At the DFT (r2SCAN) level, a (101) slab of tetragonal ZrNb4Mn5 in P4/mmm (6.0 Å slab) shows a density of states within about 0.2 eV of the Fermi level of 0.664 states/eV per atom, a spin polarisation near the Fermi level of 16.36 % and a largest spin moment on one atom of 3.959 μB.
At the DFT-PBEsol level, tetragonal Fe2Ru4MgGa in P4/mmm shows a density of states within about 0.4 eV of the Fermi level of 0.851 states/eV per atom, a spin polarisation near the Fermi level of 31.74 % and a largest spin moment on one atom of 2.569 μB.
According to DFT-PBEsol, the neutral point defect v_Pd (12-fold site) in tetragonal TaPd5Al in P4/mmm (cell size N_atoms = 28) has a density of states within about 0.4 eV of the Fermi level of 0.404 states/eV per atom.
According to DFT-PBEsol, BaFe2Ga5 in C2/m has a volume of 18.2 Å³ per atom.
At the hybrid DFT (HSE06) level, rhombohedral Li2CaAg2P2 in R-3m (remark: doubtful: it includes the strain energy of another functional's geometry) shows an energy of formation of -0.67 eV per atom.
At the MS0 level, a (0001) film of Ca2Mg4Zn (about 15 Å thick (on the ordered crystal's own axes), with Cd for the outermost Mg) shows a calculated band gap of 0.00 eV.
At the DFT-PBEsol level, the neutral point defect Li_i in trigonal Sn5Ge10Si in P3m1 (48-atom supercell, elemental reference states) (remark: doubtful) shows a defect formation energy of -0.20 eV.
According to MS-PBEl, orthorhombic HfFeP in Pnma has a calculated band gap of 0.00 eV.
At the LDA+SOC level, a (110) slab of tetragonal Sc3CoIn2 in P4/mmm (4.5 Å slab) shows a density of states within about 0.2 eV of the Fermi level of 0.913 states/eV per atom and a largest spin moment on one atom of 0.000 μB.
At the AM05 level, a (001) slab of monoclinic Ti8C2N in C2/m (9.0 Å slab) shows a work function of 3.65 eV.
At the PET-MAD-S 1.6+D3(BJ) (machine-learned potential) level, orthorhombic SnGeS2Se2 in P222 (remark: doubtful: it relaxed to a cell whose proportions differ from the given one's by over 8%) shows a highest zone-centre vibration of the computed cell of 417.6 cm⁻¹ and an energy of mixing from SnSSe and GeSSe in the Pccm structure of 4.069 meV/atom.
According to DFT (r2SCAN), TiV4Cr in C2/m has a volume of 13.5 Å³ per atom.
According to PET-OMat-S (machine-learned potential), monoclinic Hf2Zr2Nb3N7 in C2/m has a volume of 11.6 Å³ per atom.
According to optB88-vdW, the point defect Ge_Al (4-fold site) in orthorhombic La2Ag4ZnAl3 in C222 (1 out of 9) (remark: doubtful: it includes the strain energy of another functional's geometry) has a substitution energy of -0.06 eV.
At the DFT-PBEsol level, cubic Rh4Co4Hg4Al3Ga in P-43m shows a density of states within about 0.4 eV of the Fermi level of 0.888 states/eV per atom, a spin polarisation near the Fermi level of -17.90 %, a largest spin moment on one atom of 0.236 μB and an energy of mixing from RhCoHgAl and RhCoHgGa in the F-43m structure of -0.953 meV/atom.
At the r2SCAN+SOC level, tetragonal Y4Zn4AlPb in P4/m (remark: doubtful: it includes the strain energy of another functional's geometry) shows an energy of formation of -0.50 eV per atom.
According to DFT (r2SCAN), monoclinic Pb4O7Br in C2/m (dopants far apart) (remark: doubtful) has an interaction energy of the pair (negative for attraction) of -0.642 eV.
At the DFT (r2SCAN) level, a (110) slab of tetragonal HfZr2CN2 in I4/mmm (4.6 Å slab) shows a calculated band gap of 0.00 eV.
At the DFT (r2SCAN) level, a (10-10) slab of rhombohedral CdHgS2 in R-3m (7.1 Å slab) shows a surface energy of 0.24 J/m².
According to DFT (r2SCAN), a (001) slab of orthorhombic Sr3ZnIn in Cmcm (8.5 Å slab) has a work function of 2.93 eV.
At the r2SCAN+rVV10 level, trigonal In3AlSb4 in P3m1 shows a volume of 33.2 Å³ per atom.
At the r2SCAN+SOC level, the point defect Te_Se (5-fold site) in triclinic BaBiSe3 in P-1 (1 out of 18) (remark: doubtful: it includes the strain energy of another functional's geometry) shows a substitution energy of 0.51 eV.
According to DFT-PBEsol, a neutral Fe vacancy in Ru2FeAl in P4/mmm (32-atom cell, from the pure elements) has a defect formation energy of 2.50 eV.
According to DFT-PBEsol, a (100) slab of orthorhombic barium zincate in Pna21 (9.5 Å slab) has a calculated smallest direct gap of 1.659 eV.